Simulation summary

| formula | symmetry | functional | result |
|---|---|---|---|
| monoclinic Zn2VO3(PO4) | #8 | DFT (r2SCAN) | single-crystal elastic constant C11 148 GPa; single-crystal elastic constant C12 93.1 GPa; single-crystal elastic constant C13 108 GPa; single-crystal elastic constant C22 192 GPa; single-crystal elastic constant C23 119 GPa; single-crystal elastic constant C33 212 GPa |
| Ca2LaRuO6 | P-1 | DFT (r2SCAN) | modulus of rigidity 62.5 GPa; Young's modulus 163 GPa; lateral contraction ratio ν 0.31; density 5.21 g/cm^3; modulus of hydrostatic compression 140 GPa; elastic anisotropy (universal index) 0.35 |
| tetragonal TiNb2Ga2 | #127 | DFT (r2SCAN) | n(Ga 4p) per atom summed over filled states 2.3; EF-referenced center of mass of the occupied Ga 4p partial DOS -2.59 eV |
| monoclinic PbMnCr2O8 | #12 | r²SCAN+U | electron m* at 3° relative to the c axis 1.8 m₀; electron effective mass along b 1.8 m₀; electron effective mass m* along a direction tilted 3° from the reciprocal axis a* 2.4 m₀ |